Calculated properties

Crystal	System	Functional	Remark	Conduction-band offset from the electrode Fermi level (P away from the interface) [eV]	Φn (P pointing toward the interface) [eV]	Hole injection barrier at the electrode from which the polarization points away [eV]	p-type Schottky barrier with polarisation pointing towards the interface [eV]
TiN/Al0.67Sc0.33N/TiN stack in short circuit ((0001)-oriented wurtzite film, Ti-terminated (111) electrodes)	8 cation planes thick, ordered alloy with zigzag chains of the rarer cation, rock-salt TiN strained to fit the film, abrupt single-domain model, with Ru in place of the metal of the electrode's first plane at its top interface, polarized away from the top interface	TASK on r2SCAN+rVV10 geometries	the same calculation in HSE06 missed its lab check; the electrode is strained by up to 5.6%; an electrode reconstructed	2.11	2.04	1.86	1.92
a shorted capacitor of polar (Pca21) Hf0.5Zr0.5O2 (001) between Ti-ended TiN(111) electrodes	8 cation planes thick, ordered alloy, rock-salt TiN strained to fit the film, single domain, polarization counted from cubic fluorite, with Si in place of all the outermost cations at its top interface, polarized toward the top interface	PBEsol on r2SCAN+rVV10 geometries	the same calculation in HSE06 missed its lab check; an interface reacted	0.70	0.32	3.31	3.69
MFM capacitor at 0 V (ferroelectric: Pca21 Hf0.5Zr0.5O2 (111), both electrodes: Pt (111))	6 cation planes thick, ordered alloy, fcc Pt strained to fit the film, abrupt single-domain model, polarization counted from cubic fluorite, with Ta in place of all the outermost cations and 1/2 O added for each outermost cation at its top interface, polarized away from the top interface	RPBE on r2SCAN+rVV10 geometries	the same calculation in HSE06 missed its lab check; an electrode reconstructed	1.60	2.11	2.50	1.98
Pd/o-Hf0.5Zr0.5O2/Pd stack in short circuit ((001)-oriented Pca2_1 film, (110)-oriented metal)	8 cation planes thick, ordered alloy, fcc Pd strained to fit the film, abrupt single-domain model, polarization counted from cubic fluorite	RPBE on r2SCAN+rVV10 geometries	the same calculation in HSE06 missed its lab check; an electrode reconstructed	2.28	2.76	1.87	1.39